Calculations on TbMn2B2 in I4/mmm with MACE-MPA-0 (machine-learned potential) (remark: not the ground state) yield a bulk modulus of 120 GPa. Calculations on B2 In2 P1 Sb3 in P3m1 with PET-MAD-S 1.6 (machine-learned potential) yield a bulk modulus of 64 GPa. With DFT-PBEsol, we obtain for ordered Sn0.25Ge0.125Si0.625 in P-42m a bulk modulus of 72 GPa. Calculations on Mg2Ga3AlO8 in R3m with DFT-PBEsol yield a bulk modulus of 180 GPa.